Simulation summary

Mo(111) with adsorbed cyclo-CH2CH2CH2CHCHCH | rev-vdW-DF2 | shortest C–Mo bond length between adsorbate and surface 2.19 Å | shortest H–Mo bond length between adsorbate and surface 2.10 Å | longest intra-adsorbate C-C bond length 1.53 Å | d_C–H of the adsorbed species 1.15 Å